{"formula": "the gas-phase dissociation SnF(NH2) → Sn(NH2) + F", "xc": "B2GP-PLYP-D3(BJ)//ωB97X-D3(BJ)", "remark": "not checked against measurements", "bond dissociation energy (BDE) at 0 K [eV]": 5.21}
{"formula": "gas-phase dissociation Hf(NH2)2(NMe2) → Hf(NH2)(NMe2) + NH2", "xc": "PBE0-D3(BJ)//ωB97X-D3(BJ)", "remark": "not checked against measurements", "bond dissociation energy (BDE) at 0 K [eV]": 4.36}
{"formula": "Sn(OH)4(g) dissociating to Sn(OH)3(g) and OH(g)", "xc": "r2SCAN-D4//ωB97X-D3(BJ)", "remark": "not checked against measurements", "bond dissociation energy (BDE) at 0 K [eV]": 3.56}
{"formula": "gas-phase fragmentation of W(OH) into atomic tungsten and OH", "xc": "CCSD(T)//ωB97X-D3(BJ)", "remark": "not checked against measurements; includes a large, rough spin-orbit shift; a ground state's spin is unsure", "bond dissociation energy (BDE) at 0 K [eV]": 4.48}
{"formula": "the gas-phase dissociation Si(CF3)Cl2 → SiCl2 + CF3", "xc": "B2GP-PLYP-D3(BJ)//ωB97X-D3(BJ)", "remark": "not checked against measurements", "bond dissociation energy (BDE) at 0 K [eV]": 1.69}
{"formula": "the gas-phase dissociation InH2(OH2) → InH2 + H2O", "xc": "CCSD(T)//ωB97X-D3(BJ)", "remark": "not checked against measurements", "bond dissociation energy (BDE) at 0 K [eV]": 0.34}
{"formula": "gas-phase dissociation SeCl(OEt) → Se(OEt) + Cl", "xc": "r2SCAN-D4//ωB97X-D3(BJ)", "remark": "not checked against measurements", "bond dissociation energy (BDE) at 0 K [eV]": 2.70}
{"formula": "reaction ZnCl(OAc)(g) → Zn(OAc)(g) + Cl(g)", "xc": "B2GP-PLYP-D3(BJ)//ωB97X-D3(BJ)", "remark": "not checked against measurements", "bond dissociation energy (BDE) at 0 K [eV]": 4.37}
{"formula": "gas-phase dissociation Ph → C6H4 (SMILES c1ccccc#1) + H", "case": "parent molecule: phenyl radical", "xc": "r2SCAN-D4//ωB97X-D3(BJ)", "remark": "not checked against measurements", "bond dissociation energy (BDE) at 0 K [eV]": 3.79}
{"formula": "gas-phase dissociation SnMe2Br2 → SnMeBr2 + CH3", "xc": "B2GP-PLYP-D3(BJ)//ωB97X-D3(BJ)", "remark": "not checked against measurements", "bond dissociation energy (BDE) at 0 K [eV]": 2.79}
{"formula": "reaction SiFBr2(g) → SiBr2(g) + F(g)", "xc": "CCSD(T)//ωB97X-D3(BJ)", "remark": "not checked against measurements", "bond dissociation energy (BDE) at 0 K [eV]": 4.63}
{"formula": "reaction N2H2(g) → N2H(g) + H(g)", "case": "parent molecule: diazene", "xc": "ωB97M-V//ωB97X-D3(BJ)", "remark": "not checked against measurements", "bond dissociation energy (BDE) at 0 K [eV]": 2.64}